Computed values

## Ti-Ir-Zn-Ga compound TiIrZnGa (#216)
HISS+SOC results
computed band gap: 0.8 eV

## titanium chromium germanide (Ti4CrGe3) (#140), (101) facet, 8.8 Å thick film
hybrid DFT (HSE06) results
computed band gap: 0.0 eV

## MgCdZnTe3 (Cm), (010) surface, 6.7 Å film
HISS+SOC results
computed band gap: 2.7 eV

## high-pressure δ-vanadia
vdW-DF results
computed band gap: 1.3 eV
measured: V2O5 (Pmmn): band gap 2.34 eV

## Mn-Ir-Pt-Sn compound Mn4IrPt3Sn4 (#215)
PBEsol+DMFT results
computed band gap: 0.0 eV

## FeAsTe (P21/c)
hybrid DFT (HSE06) results
computed band gap: 1.7 eV

## Fe-Sn compound Fe3Sn (#194)
PBEsol+SOC results
computed band gap: 0.0 eV

## Ti-Fe-Al-In compound Ti6Fe4AlIn (#139)
PBEsol+DMFT results
computed band gap: 0.0 eV

## yttrium scandium nitride (YScN2) (#141), (110) facet, 13.3 Å thick film
r2SCAN+D3(BJ)-ATM results
computed band gap: 0.9 eV

## Zr2In (C2/m), (001) surface, 20.7 Å film
DFT (r2SCAN) results
computed band gap: 0.0 eV

## CaSc4Pd5, (110) film, about 9 Å thick (on the ordered crystal's own axes), with Sr for the outermost Ca
HSE12s results
computed band gap: 0.0 eV

## IrSiTe (#14)
HLE17 results
computed band gap: 0.8 eV

## Rh-Pd-Ni compound RhPd4Ni4 (#139)
DFT (r2SCAN) results
computed band gap: 0.0 eV

## Hf2ZnSi (P21/m), (100) surface, 9.9 Å film
hybrid DFT (HSE06) results
computed band gap: 0.0 eV

## Sn3Nb2S6Se4 (#8), 2D form, 2 ML
HSE06+D3(BJ) results
computed band gap: 0.4 eV

## strontium manganese palladium arsenide (SrMnPdAs2) (#119)
HSEsol results
computed band gap: 0.0 eV

## Co-Pd-Ni compound Co2Pd2Ni5 (#12), (100) facet, 20.5 Å thick film
hybrid DFT (HSE06) results
computed band gap: 0.0 eV

## lutetium oxide bromide (#166), 2D form, 1L
r2SCAN+D4 results
computed band gap: 4.3 eV

## Sc6AsP2Sb2Bi (#12)
SCAN results
computed band gap: 0.0 eV

## Y-Cu-In compound YCuIn (#189), (10-10) facet, 19.3 Å thick film
HISS results
computed band gap: 0.0 eV

## potassium sodium copper sulfide (KNaCuS2) (#36)
hybrid DFT (HSE06) results
computed band gap: 0.0 eV

## hafnium platinum germanide (HfPtGe) (#189), (10-10) facet, 17.4 Å thick film
hybrid DFT (HSE06) results
computed band gap: 0.0 eV

## Ga2GeSe (I-42d), (110) surface, 4.0 Å film
DFT (PBEsol) results
computed band gap: 1.4 eV

## MoVTe4 (Cm)
DFT-LDA results
computed band gap: 0.0 eV